## Pt3PdSi4 (space group Pm), -0.75% strain applied along the [100] axis
DFT (PBE) results
density of states within about 0.2 eV of the Fermi level: 0.231 states/eV per atom